a learned potential, in random cells that it relaxed and DFT didn't gives MnCoIrSi [F-43m] (pair: Co Ir) a MLFF-predicted energy of ordering for MLFF-relaxed structures not relaxed in DFT of 15 meV atom⁻¹.

a learned potential, in random cells that it relaxed and DFT didn't predicts that tetragonal GaAgPd2 [I4/mmm, No. 139] (pair: Ag Ga) has a MLFF-predicted energy of ordering for MLFF-relaxed structures not relaxed in DFT of -3 meV atom⁻¹.

a learned potential, in random cells that it relaxed and DFT didn't gives Ni8FeS8 [Fm-3m] (pair: Fe Ni) a MLFF-predicted energy of ordering for MLFF-relaxed structures not relaxed in DFT of 7 meV atom⁻¹.

a learned potential, in random cells that it relaxed and DFT didn't gives cubic InCuRh2 [Fm-3m, No. 225] (pair: Cu In) a MLFF-predicted energy of ordering for MLFF-relaxed structures not relaxed in DFT of 29 meV atom⁻¹.

a learned potential, in random cells that it relaxed and DFT didn't gives orthorhombic Mn4La2Ba2O11 [Cmmm, No. 65] (pair: Ba La) a MLFF-predicted energy of ordering for MLFF-relaxed structures not relaxed in DFT of 47 meV atom⁻¹.